Computed values

PBE0-D3(BJ) on r²SCAN+rVV10 geometries run on amorphous SiO2, one Kr atom, at one cell's bottleneck, in a ring of 9 Si and 9 O atoms, centred 2.58 Å from the nearest atom of the undisturbed glass, closest contact Kr to O 2.84 Å (remark: not checked against measurements; a learned potential made the glass) finished: gas permeation barrier, taken as the maximum insertion energy along the easiest path through the glass with respect to the free gas = 0.34 eV, bottleneck energy of the easiest diffusion path through the glass, relative to the most stable site = 0.66 eV
r²SCAN+rVV10 run on organosilicate glass (SiCOH) with CH3/Si = 2/3 (Si27C18O45H54 model), one HCl molecule, at one supercell's bottleneck, with a closest H–O contact of 1.99 Å and its centre 1.39 Å from the nearest atom of the empty host (remark: not checked against measurements; the glass is a bond-switching model) finished: gas permeation barrier, taken as the maximum insertion energy along the easiest path through the glass with respect to the free gas = 0.44 eV, bottleneck energy of the easiest diffusion path through the glass, relative to the most stable site = 0.85 eV, permeation-barrier zero-point correction ΔE_ZPE = 0.06 eV